Calculated properties

compound, system, theory, mean Bader charge of Pb [e], mean Bader charge of Hf [e], mean Bader charge of O [e]
"lead-doped HfO2, monoclinic P21/c polymorph, 6.25% cation-site substitution, 3.12% of O sites vacant as compensation", "no applied stress, one SQS realization with cell contents Hf30Pb2O62", r2SCAN+rVV10, 1.34, 2.71, -1.36